Simulation summary

TASK gives As1 In2 N1 (space group No. 123) (at 8 GPa) a D(E) averaged from about 0.2 eV below to about 0.2 eV above E_F of 0.318 states/eV per atom and an average band velocity magnitude at E_F of 5.367 10⁵ m/s. DFT (PBEsol) predicts that Al1 F5 Li2 (space group No. 123) has an effective mass of electrons of 0.70 mₑ. DFT (PBEsol) gives ZrRh2 (space group P63/mmc) (remark: without LO-TO splitting) a highest optical phonon frequency at Γ of 214 cm⁻¹. DFT (PBEsol) gives ordered AgIn₀.₅Ga₀.₅S₂ (space group No. 82) (remark: without LO-TO splitting) a highest optical phonon frequency at Γ of 336 cm⁻¹.